Calculated properties

With PET-MAD-S 1.6 (machine-learned potential), we obtain for a (111)-oriented Cu3Au-type Pt3In surface (9.2 Å film) a surface energy of 1.40 J m-2. Calculations on a substitutional Au impurity at the Al site in Mn2CoAl (space group F-43m) (1 in 8) with mBEEF (remark: doubtful: the moment doesn't fit the electron count, so bands are partly filled on this k-mesh) yield a net spin magnetisation per cell of 62.11 Bohr magnetons and a maximum atom-resolved spin moment of 3.587 Bohr magnetons. Calculations on a sheet of SrPbZn2O2S2 (space group P3m1) (1 layer) with r2SCAN+rVV10 yield a formation enthalpy of -1.40 eV atom⁻¹. Calculations on a neutral Sc-on-In antisite in MgSc2In (space group Cmcm) (32-atom cell, from the pure elements) with DFT-r2SCAN yield a ΔEf of 2.11 eV.